Task: estimate the r²SCAN+rVV10//rev-vdW-DF2 result for Co(CO)3(NO)* dissociation to Co(CO)2(NO)* and CO* on the Si-terminated CoSi2(111) surface at a precoverage of 8.1 H nm⁻² (simulation cell of 1.12 nm² in the surface plane) (remark: the same calculation in rev-vdW-DF2 missed its lab check on clean surfaces' barriers; the layer rearranges into a lower form than its reference; counts from the reactant's rearranged layer; the top may be too high, as its layer is in a higher form than the reactant's).
Answer: activation barrier relative to the adsorbed reactant 0.52 eV

Task: estimate the DD-r²SCAN result for a fluorine interstitial defect complexed with a substitutional lithium impurity at the zinc site in InGaZnO4 (P2/m) (cation-ordered structure, total magnetic moment 2 μB for q = 0 and 1 μB for q = -1) (remark: the same atoms are lower as another defect).
Answer: acceptor level (0/−1) above E_v 1.55 eV and acceptor level (0/−1) below E_c 2.54 eV

Q: What does rev-vdW-DF2 give for SiCl4 adsorbed on a NiSi(111) surface terminated by nickel and silicon and already carrying 1.9 cyclopentadienyl ligands per square nanometer (simulation cell of 1.54 nm² in the surface plane) (remark: this method missed its lab check on clean surfaces; the clean surface's cell may differ in width)?
A: The adsorption energy difference from the bare surface (positive if weaker) is -0.09 eV.

Q: What does PBEsol ΔSCF on r²SCAN+rVV10 geometries give for an Al atom (in C2H6Al; bonded to 2 C, and to 2 O of the surface) of the adsorbed product of the step AlMe3 → AlMe2* + Me* on bare (110) surface of rutile TiO2 (surface concentration Γ = 0.87 nm⁻²) (remark: its lab check passed, but had no case like this; its calibration, in a metal, may not carry over; the product may have lower forms)?
A: The Al 2p3/2 binding energy (referenced to the vacuum level of the adsorbate-free surface, calibrated to one measured line) is 78.38 eV.

Q: What does rev-vdW-DF2 give for near-surface diffusion of O deeper into Si/Ti-terminated Ti5Si3(0001) (θ_O = 4.2 nm⁻² (2 atoms/cell), least-bound adatom, IS: lowest on-surface minimum, FS: lowest subsurface minimum at depth ≤ 2.15 Å, rest of the adlayer still adsorbed) (remark: not checked against measurements; the saddle leads to a state with another adatom moved)?
A: The overall barrier height excluding zero-point energy is 1.20 eV, the zero-point vibrational energy (ZPVE) correction to the barrier height is -0.01 eV and the preexponential factor A at 300 °C is 5.7e+12 s⁻¹.

Task: estimate the result of a mean-field microkinetic model on rev-vdW-DF2 (worse than guessing on published processes) for thermal ALD of MoSi2 on Mo/Si-terminated tetragonal MoSi2(110) from Mo(CO)6, then SiH3N(CH3)2 (doses: 10 Pa for 2 s then 100 Pa for 10 s, with 5 s purges) (remark: this model missed its lab check; growth from the precursor alone may be false; the model has no sink for the precursor's carbon, so any that stays limits growth; saturation is unsure, as dense layers rebuild the surface; no growth of MoSi2, with solid C favoured; that may be false, as this functional puts deposition too far uphill).
Answer: net Mo loading per cycle at T = 100 °C 0.00 atoms/nm², net Si loading per cycle at T = 100 °C 0.00 atoms/nm², net Mo loading per cycle at T = 200 °C 0.00 atoms/nm², net Si loading per cycle at T = 200 °C 0.00 atoms/nm², net Mo loading per cycle at T = 300 °C 0.00 atoms/nm² and net Si loading per cycle at T = 300 °C 0.0070 atoms/nm²

Q: What does RPBE//rev-vdW-DF2 give for atomic hydrogen on η2-CuAl(001) with Al/Cu termination, b < c < a axis convention (simulation cell of 1.23 nm² in the surface plane) (remark: not checked against measurements; the surface itself rearranges)?
A: The mean formation energy per adsorbate at 12.2 per nm², against H2(g) is 0.12 eV, the mean formation energy per adsorbate at 14.6 per nm², against H2(g) is 0.12 eV, the mean formation energy per adsorbate at 16.2 per nm², against H2(g) is 0.14 eV and the mean formation energy per adsorbate at 20.3 per nm², against H2(g) is 0.19 eV.

Q: What does ωB97M-V/SMD//B3LYP-D4 with no outer waters give for the aqueous conversion of [Ru(C3H3O4)(H2O)4]⁺ (octahedral, singlet, ligand bound by 2 carboxyl O, protonated at carboxyl O) to [Ru(C3H3O4)(H2O)5]⁺ (octahedral, singlet, ligand bound by 1 carboxyl O, protonated at carboxyl O) (balanced by liquid water; ligand, in any protonation state: malonate) (remark: not checked against measurements)?
A: The standard free energy change ΔG° at 25 °C is 5.1 kJ/mol.

Q: What does ωB97M-V/SMD//B3LYP-D4 give for the aqueous cleavage of the Si-Si bond of SiH2(OH)-SiH3 (a cluster model of silicon) by F⁻ with NH4⁺ (3 further explicit waters, etchant at 1 mol/L, its parts already together, associative path) (remark: this method missed its lab check)?
A: The relative electronic energy of the pre-reactive complex (separated reactants set to zero) is -41.2 kJ/mol, the TS1 electronic energy relative to the free reactants (Si-F bond forms) is -19.9 kJ/mol, the ΔE_el (separated reactants → INT1 adduct) is -33.8 kJ/mol, the second-transition-state electronic energy ΔE measured from the isolated reactants (Si–Si bond scission) is -1.3 kJ/mol, the electronic energy of the second intermediate (bond cleaved, new group on the central atom) relative to the separated reactants is -7.6 kJ/mol and the relative electronic energy of TS3 (H transfer, separated reactants set to zero) is -2.6 kJ/mol.

Q: What does transition-state theory with Eckart tunneling on r²SCAN-D4//ωB97X-D3(BJ) give for the gas-phase silylation Rh(acac)(cod) + SiH2Cl2 → Rh(SiHCl2)(cod) + Hacac (Hacac: acetylacetone (enol), acac: acetylacetonate, cod: 1,5-cyclooctadiene) (remark: not checked against measurements)?
A: The log10 of the bimolecular rate constant in cm³/(molecule·s) at 100 °C (high-pressure limit) is -22.7, the log10 of the bimolecular rate constant in cm³/(molecule·s) at 200 °C (high-pressure limit) is -21.0, the log10 of the bimolecular rate constant in cm³/(molecule·s) at 300 °C (high-pressure limit) is -19.9 and the log10 of the bimolecular rate constant in cm³/(molecule·s) at 400 °C (high-pressure limit) is -19.1.

Q: What does rev-vdW-DF2//r²SCAN+rVV10 give for the removal of one surface atom as H2O(g) on amorphous Si2N2O whose surface holds 1.7 NH2, 3.4 OH and 3.4 NH per nm², following adsorption of 3.4 HF per nm² (lateral cell area of 1.18 nm²) (remark: not checked against measurements; a rebuilt layer, which a real surface needn't reach; an upper bound; one patch of a glass that a learned potential made; the starting surface has a lower form)?
A: The minimum removal energy over the sites sampled, any ligands coming from the surface is 1.24 eV.

Task: estimate the DFT (r2SCAN) result for the O atom (of those within 4 Å) whose 1s level changes most at an O vacancy holding one H (charge -1; with two electrons trapped on metals) in amorphous Ga-Zn mixed oxide with a molar Ga-to-Zn ratio of 5:1 (remark: such values missed their lab check; a learned potential made the glass; some sites include a lasting rearrangement of the glass).
Answer: average magnitude of C_Q = e²qQ/h for ¹⁷O across 27 sites 4.88 MHz, lowest absolute value of C_Q(¹⁷O) across 27 sites 2.08 MHz, 27-site maximum of the magnitude of C_Q = eQV_zz/h for O-17 6.75 MHz, 1σ scatter of absolute ¹⁷O C_Q values over 27 sites 1.10 MHz, average absolute quadrupolar coupling constant C_Q of O-17, 4 sites bonded to 2 Ga 6.11 MHz and absolute value of C_Q(¹⁷O), averaged over the 4 sites with 2 Ga + 1 Zn coordination 4.77 MHz

Q: What does HSE06 on r²SCAN geometries give for an In atom (bonded to 5 O; 3.69 Å from the defect) at an O vacancy holding one H (charge +1; as H on metal; the missing O was bonded to 4 Zn; nearest metals Zn at 1.9 Å, Zn at 2.0 Å, Zn at 2.1 Å, Zn at 2.1 Å and Zn at 3.5 Å) in amorphous In-Zn mixed oxide with a molar In-to-Zn ratio of 1:5 (remark: such values missed their lab check, which had only other elements; a learned potential made the glass)?
A: The C_Q (e²qQ/h) of ¹¹⁵In is 252 MHz.

Q: What does rev-vdW-DF2 give for the reaction Co(Me-amd)2* → Co(CH3NC(CH3)NCH2)(Me-amd)* + H* on Co/Si-terminated CoSi(100) precovered with 14.1 Si per nm² (1.56 nm² cell, Me-amd: N,N'-dimethylacetamidinate) (remark: this method missed its lab check on clean surfaces' barriers; the surface itself rearranges)?
A: The activation barrier relative to the adsorbed reactant is 1.38 eV and the E_TS relative to the gas-phase reactant is -2.63 eV.

Q: What does ωB97M-V//r²SCAN+rVV10 give for acetylacetone (enol) adsorbed on β-Si3N4(0001) with 6.0 Si-H and 6.0 NH per nm² (coverage 0.67 × 10¹⁴ cm⁻², molecular state) (remark: not checked against measurements)?
A: The E_ads (negative for stable adsorption) is -0.63 eV.

Task: estimate the r²SCAN+rVV10//rev-vdW-DF2 result for Ni(TMEDA)Cl2* + Al(CH3)2* → Ni(TMEDA)Cl* + Al(CH3)2Cl* on Al-terminated Ni2Al3(10-11) (tmeda: tetramethylethylenediamine) (remark: the same calculation in rev-vdW-DF2 missed its lab check; a lower path, on which other bonds change too, may exist; a much lower path may exist).
Answer: E_act vs. separately adsorbed reactants 1.49 eV